Simulation summary

1. AlBNSb (No. 25): PBEsol lowest zone-center optical phonon frequency (negative if imaginary) 124.8 cm^-1
2. TaNb$_2$TiSi$_4$ (No. 25): PET-MAD-S 1.6 (machine-learned potential) lowest zone-center optical phonon frequency (negative if imaginary) -85.00 cm^-1
3. ordered NiS$_{0.5}$Se$_{0.5}$ (No. 156): LDA density of states within about 0.4 eV of the Fermi energy 0.750 states/eV per atom
4. MnTl$_2$GeTe$_4$ (No. 121): PBE magnetic moment per atom 0.0 μB per atom
5. WVO$_5$ (No. 31), under biaxial strain of +1.2% in the (001) plane: LDA density of states within about 0.4 eV of the Fermi energy 0.218 states/eV per atom, spin polarization around the Fermi energy 60.19 %, max. atomic spin moment m$_s$ 0.751 μ_B
6. HfAl$_2$SnO$_6$ (No. 123): PBE single-crystal elastic constant C13 116.5 GPa, single-crystal elastic constant C33 316.6 GPa, single-crystal elastic constant C44 127.2 GPa, Poisson's ratio (Voigt–Reuss–Hill average) 0.248, longitudinal sound speed in the polycrystalline material 6.977 km s⁻¹, S-wave velocity of the polycrystalline material 4.039 km s⁻¹
7. B2 AlSc (No. 221): PBE calculated density 3.089 g/cm^3, average nearest-neighbor distance 2.929 Å, lattice parameter along the a axis 3.382 Å, avg. NN distance at the Al site (8 neighbors) 2.929 Å; vs observed: a = 3.45 Å (CsCl type, 298 K)
8. HgSbS$_2$ (No. 166): PBE lattice parameter along the a axis 4.020 Å, c-axis length 20.49 Å, calculated density 6.716 g/cm^3, average nearest-neighbor distance 2.836 Å